Calculated properties

Compound  Symmetry  Theory  Result
PtTi4S8  C2/m, No. 12  r²SCAN  ρλ along the worst axis 67.1 ×10⁻¹⁶ Ω m²
Mg4Pd5Au  P4/mmm  r²SCAN  ρλ along the worst axis 24.0 ×10⁻¹⁶ Ω m²
Zr7Pd3  P63mc  r²SCAN  ρλ along the worst axis 47.5 ×10⁻¹⁶ Ω m²
Sr3Ga11  Immm  r²SCAN  ρλ along the worst axis 22.0 ×10⁻¹⁶ Ω m²
Rb3NaCa2F9  P-3m1  r²SCAN  ρλ along the worst axis 123 ×10⁻¹⁶ Ω m²; degree of spin polarization of the current -100 %
Zr2Ni3  Cmce, No. 64  r²SCAN  ρλ along the worst axis 16.6 ×10⁻¹⁶ Ω m²
Ba2SrGa2Al3  P63/mmc  r²SCAN  ρλ along the worst axis 27.3 ×10⁻¹⁶ Ω m²
DyPt8P2  C2/m, No. 12  r²SCAN  ρλ along the worst axis 23.4 ×10⁻¹⁶ Ω m²
SrC  C2/m, No. 12  r²SCAN+rVV10  ρλ along the worst axis 108 ×10⁻¹⁶ Ω m²
Tb6Ni2Ga  Immm, No. 71  r²SCAN  ρλ along the worst axis 42.9 ×10⁻¹⁶ Ω m²
Ca3PdIn3Sn2  P-62m, No. 189  r²SCAN  ρλ along the worst axis 31.7 ×10⁻¹⁶ Ω m²
Y2SiB3  Fmmm, No. 69  r²SCAN  ρλ along the worst axis 20.1 ×10⁻¹⁶ Ω m²
Mg4AuGa3  P4/mmm  r²SCAN  ρλ along the worst axis 9.05 ×10⁻¹⁶ Ω m²
Ta4Ni3S16  C2/m, No. 12  r²SCAN+rVV10  ρλ along the worst axis 620 ×10⁻¹⁶ Ω m²
Ca2Ni5Sb3  Cmc2_1, No. 36  r²SCAN  ρλ along the worst axis 68.0 ×10⁻¹⁶ Ω m²
Ba2Ga2As2P  C2/m, No. 12  r²SCAN+rVV10  ρλ along the worst axis 363 ×10⁻¹⁶ Ω m²
La2Mg4PdAg  Amm2, No. 38  r²SCAN  ρλ along the worst axis 32.6 ×10⁻¹⁶ Ω m²
AcPdGa  P-6m2, No. 187  r²SCAN  ρλ along the worst axis 13.6 ×10⁻¹⁶ Ω m²
Pt6Zn5In  Immm, No. 71  r²SCAN  ρλ along the worst axis 16.6 ×10⁻¹⁶ Ω m²
MoRhPt2  I-4m2  r²SCAN  ρλ along the worst axis 9.21 ×10⁻¹⁶ Ω m²
Hf2NbAl  P4/mmm, No. 123  r²SCAN  ρλ along the worst axis 18.5 ×10⁻¹⁶ Ω m²
Ca2ZnIn  P4/mmm, No. 123  r²SCAN  ρλ along the worst axis 18.9 ×10⁻¹⁶ Ω m²
TbNi12B6  R-3m, No. 166  r²SCAN  ρλ along the worst axis 14.7 ×10⁻¹⁶ Ω m²
Mg6Zn7  R-3m, No. 166  r²SCAN  ρλ along the worst axis 14.3 ×10⁻¹⁶ Ω m²